Simulation summary

At the r2SCAN+rVV10 level, a surface Al atom (bonded to 6 Ni and 3 Al, and to Cl of the adsorbate; 0.1 Å above the adsorbate-free surface's top heavy atom; one of 4 alike) beside intact adsorbed SnCl4 on clean NiAl(110) (coverage 1.08 per nm²) (remark: partly dissociated, with a bond stretched by over 18%; at best metastable, as a reacted form is lower) shows a smallest bonded Al–Ni distance of 2.49 Å, a max. Al-Ni bond distance of 2.61 Å, a length of the shortest aluminum–aluminum bond of 2.88 Å, a longest Al–Al bond length of 3.00 Å and an interatomic distance of the Al-Cl bond (substrate to adsorbate) of 2.26 Å.